DFT results

Formula, Space group, Case, Functional, Mean atomic volume [A^3/atom]
VTaO4, Pnc2, -, PET-OMat-S (machine-learned potential), 11.4
Cs2CuAlBr6, Fm-3m, -, PBE, 30.4
Co3NiSi4, "P21, no. 4", ε_biax = +1.5% in the (100) plane, GFN1-xTB (tight binding), 12.0
ordered Si0.125Ge0.875, "Amm2, no. 38", +2% [010] uniaxial strain, PBE, 23.8